DFT results

Calculations on S trapped at a vacancy of Sc in Al3Sc (space group Pm-3m) (S next to 4 Al and 1 Sc) with r2SCAN yield a shortest S-Al distance of 2.35 Å, a shortest S-Sc distance of 2.83 Å and a distance of S from the nearest ideal Sc site (a vacated one) of 1.24 Å.

With r2SCAN, we obtain for sulfur trapped by the copper vacancy in tetragonal CuAl2 (copper dialuminide) (space group I4/mcm, No. 140) (S surrounded by 5 Al and 1 Cu, one Al atom transferred from the Al to the Cu sublattice) a shortest S-Al distance of 2.34 Å, a shortest S-Cu distance of 2.50 Å and a distance of S from the nearest ideal Al site (a vacated one) of 1.16 Å.

Calculations on the Ti-S complex (substitutional Ti and off-center substitutional S on two Al sites) in cubic Al (aluminium) (space group Fm-3m, No. 225) (separated by 4.29 Å, their lattice sites by 3.99 Å, no host atom adjacent to both, 3 Al around S, 108-site supercell) with r2SCAN yield a shortest S-Al distance of 2.37 Å and a displacement of S off the lattice site of 0.68 Å.

Calculations on S_Ru at the Σ5(310)[001] STGB in RuAl (CsCl structure) (solute coverage of 1.18 nm⁻²) with r2SCAN yield a shortest S-Al distance of 2.28 Å, a shortest S-Ru distance of 2.28 Å, a Bader charge of the S solute of -1.05 e and an expansion normal to the boundary, relative to the clean one of 0.06 Å.